{"compound": "reaction Ni(CH3)Cl* + H* → NiCl* + CH4* on the Ni(111) surface", "method": "rev-vdW-DF2", "remark": "the saddle is only one stage's, and another may be higher; DFT didn't follow the whole path", "length of the breaking Ni-C bond in the transition state [Å]": 1.97, "d_TS(C-H), forming bond [Å]": 1.62, "magnitude of the imaginary vibrational wavenumber at the saddle point, slab kept rigid [cm⁻¹]": 532, "net adsorbate charge at the transition state from Bader analysis [e]": -0.23, "ZPE difference between transition state and initial state [eV]": 0.00}